DFT results

heavily tellurium-doped AlN (P63mc, 2.78% of the nitrogen replaced, 1.3×10²¹ dopant atoms/cm³) (q = 0 dopants in a periodic supercell, undoped-host r2SCAN lattice parameters, site symmetry Cs, scalar-relativistic) was studied in TASK on r2SCAN geometries (remark: not checked against measurements; the valence band edge is ill-defined), where its calculated band center of the minority-spin Te p states within the gap relative to E_VBM equals 0.60 eV, its calculated minority-spin Te p gap-level bottom above the VBM equals 0.36 eV, its calculated maximum energy of the minority-spin Te p-derived gap states above the VBM equals 1.07 eV, its percent occupancy of the minority-spin Te p level in the forbidden gap equals 100 % and its Te-projected weight of the minority-spin Te p level within the bandgap equals 41 %.